Computed values

Q: What does HSE06 give for the point defect Sb_Ge in monoclinic Cu₂GeS₃ (remark: further charges may be stable)?
A: The transition level above valence band (0/-1) is 0.58 eV and the transition level below conduction band (0/-1) is 0.61 eV.

Task: estimate the r²SCAN result for Mg on Hf's site next to interstitial H in HfO2 (Pca21).
Answer: transition level above valence band (-1/-3) 3.68 eV

Q: What does HSE06 give for Hg on Te's site in HgTe (P3221)?
A: The transition level above valence band (0/-2) is 0.91 eV and the transition level below conduction band (0/-2) is 0.05 eV.

Q: What does HSE06 give for the point defect La_Ba in Ruddlesden–Popper BaLa₂In₂O₇?
A: The transition level above valence band (+1/0) is 4.07 eV and the transition level below conduction band (+1/0) is 0.01 eV.

Q: What does HSE06 give for Sr on La's site next to Y on La's site in hexagonal La2O3 (P-3m1) (remark: the host may rearrange around Sr_La–Y_La(+1))?
A: The transition level above valence band (+1/0) is 0.47 eV and the transition level below conduction band (+1/0) is 4.84 eV.

Task: estimate the HSE06 result for the point defect Hᵢ in SrCu₂GeS₄ (P3₂21).
Answer: transition level above valence band (+1/-1) 0.93 eV and transition level below conduction band (+1/-1) 1.46 eV

Task: estimate the HSE06 result for the point defect N_O in MgS₂O₇ (P-1) (2i Wyckoff site with reduced coordinates (0.22, 0.52, 0.86)).
Answer: transition level above valence band (0/-1) 2.86 eV and transition level below conduction band (0/-1) 5.00 eV

Task: estimate the HSE06 result for the point defect N_Se in ZnGa₂Se₄ (P-42m) (remark: further charges may be stable).
Answer: transition level above valence band (0/-1) 0.79 eV and transition level below conduction band (0/-1) 1.39 eV

Task: estimate the HSE06 result for the point defect Nb_Hf in Hf₃GeO₈ (P-43m).
Answer: transition level above valence band (+1/0) 3.10 eV, transition level below conduction band (+1/0) 3.00 eV, transition level above valence band (0/-1) 4.87 eV and transition level below conduction band (0/-1) 1.23 eV

Task: estimate the HSE06 result for the point defect F_O in rhombohedral In₂O₃.
Answer: transition level above valence band (+1/0) 2.72 eV and transition level below conduction band (+1/0) 0.02 eV

Task: estimate the r²SCAN with HSE06 band edges result for the point defect Li_Ca in Ca₂HfZrO₆ (P2₁/c).
Answer: transition level above valence band (0/-1) 0.97 eV and transition level below conduction band (0/-1) 4.88 eV

Q: What does r²SCAN with HSE06 band edges give for the point defect Mg_In in In₂MoO₆ (P4₂/mnm) (remark: further charges may be stable)?
A: The transition level above valence band (0/-1) is 0.74 eV and the transition level below conduction band (0/-1) is 1.57 eV.

Q: What does HSE06 give for the point defect V_H in C₂₈H₁₆Cu₂FeN₁₂ (P-1) (2i Wyckoff site with reduced coordinates (0.17, 0.49, 0.91))?
A: The transition level above valence band (0/-1) is 1.55 eV and the transition level below conduction band (0/-1) is 1.17 eV.

Q: What does PBE0 give for the C_O-V_O complex in monoclinic ZrO₂ (P2₁/c)?
A: The transition level above valence band (0/-1) is 4.76 eV and the transition level above valence band (-1/-2) is 5.10 eV.

Q: What does DD-RSH-CAM give for the point defect Hᵢ in La₃Cu₃Sb₄ (I-43d)?
A: The transition level above valence band (+1/0) is 0.32 eV and the transition level below conduction band (+1/0) is 0.00 eV.

Task: estimate the r²SCAN+rVV10 with HSE06 band edges result for the point defect Co_As in SbAsTeSe₂ (R3m).
Answer: transition level above valence band (0/-1) 0.18 eV and transition level below conduction band (0/-1) 0.30 eV

Q: What does HSE06 give for Ba on Rb's site in RbBiCr4O14 (P21/c) (remark: further charges may be stable)?
A: The transition level above valence band (+1/0) is 2.50 eV and the transition level below conduction band (+1/0) is 0.92 eV.

Task: estimate the PBE0 result for Al on Sc's site next to interstitial H in cubic Sc2O3 (Ia-3) (remark: Al_Sc–H_i(-1) is lower with its parts further apart).
Answer: transition level above valence band (+1/-1) 4.34 eV

Q: What does DD-RSH-CAM give for the point defect V_Cl in CdSbS₂Cl (Pnma) (remark: further charges may be stable)?
A: The transition level above valence band (+1/-1) is 2.05 eV and the transition level below conduction band (+1/-1) is 0.60 eV.

Q: What does r²SCAN give for the Sr_Hf-W_Hf complex in HfZrO₄ (Pc) (ordered alloy structure) (remark: some electrons of Sr_Hf–W_Hf(-5) may be the host's own; Sr_Hf–W_Hf(-5) may not be converged)?
A: The transition level above valence band (-3/-5) is 4.28 eV.

Task: estimate the r²SCAN with HSE06 band edges result for Al on Be's site in RbZnBe3F9 (P-6c2).
Answer: transition level above valence band (+1/-1) 6.57 eV and transition level below conduction band (+1/-1) 2.23 eV

Task: estimate the r²SCAN with HSE06 band edges result for the point defect Hᵢ in Y₂O₂Te (I4/mmm).
Answer: transition level above valence band (+1/-1) 0.50 eV and transition level below conduction band (+1/-1) 1.16 eV

Task: estimate the r²SCAN with HSE06 band edges result for the point defect V_P in ZnSnP₁₄ (Pnma) (Wyckoff 8d, x = 0.14, y = 0.05, z = 0.12) (remark: further charges may be stable).
Answer: transition level above valence band (+1/-1) 1.01 eV and transition level below conduction band (+1/-1) 0.88 eV

Q: What does DD-RSH-CAM give for the point defect Si_Al in Ba₃Al(BO₃)₃ (R-3) (Wyckoff position 3b at (0, 0, 0.5))?
A: The transition level above valence band (+1/-1) is 6.87 eV and the transition level below conduction band (+1/-1) is 1.39 eV.

Task: estimate the DD-RSH-CAM result for the point defect Cl_As in InAs.
Answer: transition level above valence band (+2/+1) 0.46 eV, transition level below conduction band (+2/+1) 0.01 eV, transition level above valence band (+1/0) 0.47 eV and transition level below conduction band (+1/0) 0.00 eV

Q: What does HSE06 give for the point defect Cl_O in SrO₃ (Aea2) (Wyckoff position 8b at (0.12, 0.14, 0.62)) (remark: further charges may be stable)?
A: The transition level above valence band (0/-1) is 1.43 eV and the transition level below conduction band (0/-1) is 3.05 eV.

Task: estimate the HSE06 result for the point defect V_Si in Y₂Si₂O₇ (P2₁/m) (2e site (0.15, 0.25, 0.57)).
Answer: transition level above valence band (+1/0) 2.34 eV, transition level below conduction band (+1/0) 4.73 eV, transition level above valence band (0/-2) 3.15 eV, transition level below conduction band (0/-2) 3.92 eV, transition level above valence band (-2/-4) 3.92 eV and transition level below conduction band (-2/-4) 3.15 eV

Q: What does r²SCAN with HSE06 band edges give for the point defect Pbᵢ in PbTi₂O₆ (C2/m) (remark: further charges may be stable)?
A: The transition level above valence band (+4/+3) is 2.07 eV, the transition level below conduction band (+4/+3) is 0.15 eV, the transition level above valence band (+3/+2) is 2.14 eV, the transition level below conduction band (+3/+2) is 0.09 eV, the transition level above valence band (+2/+1) is 2.19 eV and the transition level below conduction band (+2/+1) is 0.04 eV.

Q: What does HSE06 give for the point defect Sr_Ag in wurtz-stannite Ag₂CdGeS₄ (remark: further charges may be stable)?
A: The transition level above valence band (+1/0) is 1.73 eV and the transition level below conduction band (+1/0) is 0.03 eV.

Task: estimate the HSE06 result for the N_O-V_O complex in anatase TiO₂ (I4₁/amd) (remark: N_O–v_O(+7) may not be converged; N_O–v_O(+1) is lower with its parts further apart; a level of N_O–v_O may be missing).
Answer: transition level above valence band (+7/+1) 2.03 eV and transition level below conduction band (+7/+1) 1.62 eV

Task: estimate the DD-RSH-CAM result for the point defect Tiᵢ in pyrochlore Tm₂Ti₂O₇ (remark: 4f levels left out).
Answer: transition level above valence band (+4/+3) 3.44 eV, transition level below conduction band (+4/+3) 2.01 eV, transition level above valence band (+3/+2) 4.10 eV, transition level below conduction band (+3/+2) 1.35 eV, transition level above valence band (+2/+1) 4.49 eV and transition level below conduction band (+2/+1) 0.96 eV

Task: estimate the r²SCAN with HSE06 band edges result for the point defect Ge_As in wurtzite GaAs.
Answer: transition level above valence band (0/-1) 0.04 eV and transition level below conduction band (0/-1) 1.31 eV
In experiments on GaAs (F-43m), the defect level above the valence band is 0.0404 eV (for Ge, acceptor, on As site) and the defect level above the valence band is 0.04 eV (for Ge, acceptor, Ge on As site).